Computed values

revTPSS gives Cd2Be3O5 (I-4m2) an effective mass of electrons of 0.27 m0.

TASK predicts that In5GaP3Sb3 (Pmm2) has an effective mass of electrons of 0.05 m0.

rMGGAC predicts that ordered LiMg0.5Cd0.5Sb (P-4m2) (remark: doubtful) has an effective mass of electrons of 0.30 m0.

DFT (r2SCAN) gives Y2SSe2 (C2/m) (remark: doubtful) an effective mass of electrons of 0.43 m0.

OFR2 predicts that the barium tin oxide Ba3SnO5 (P-43m) has an effective mass of electrons of 0.44 m0.

DFT-PBEsol predicts that ScAlN2 (Pca21) has an effective mass of electrons of 0.81 m0.

optB88-vdW gives HgInTeI (P3m1) (-0.8% biaxial strain parallel to (0001)) an effective mass of electrons of 0.11 m0.

rev-vdW-DF2 gives NaS2TaO7 (Cmcm) (remark: doubtful) an effective mass of electrons of 2.46 m0.

vdW-DF2 predicts that CaTiSiGeO7 (P1) (remark: doubtful) has an effective mass of electrons of 3.22 m0.

DFT-PBEsol predicts that the lithium scandium oxide LiScO2 (R-3m) has an effective mass of electrons of 0.56 m0.

DFT-PBEsol predicts that Li4CdN2 (C2/m) (-1.2% biaxial strain in the (0001) plane) (remark: doubtful) has an effective mass of electrons of 0.62 m0.

PBEsol+U predicts that the manganese tin fluoride MnSnF6 (P-1) has an effective mass of electrons of 0.65 m0.

r²SCAN+D3(BJ) predicts that C2N2S (Pbca) (+3% biaxial strain parallel to (100)) has an effective mass of electrons of 1.73 m0.

DFT (r2SCAN) predicts that the zinc yttrium tin nitride ZnY2SnN4 (I-42m) has an effective mass of electrons of 0.23 m0.

mTASK gives the tungsten chloride WCl6 (R-3) (+2.25% shear deformation between [1-100] and [11-20]) (remark: doubtful) an effective mass of electrons of 1.85 m0.

GLLB-SC gives As2O3 (R3m) an effective mass of electrons of 0.45 m0.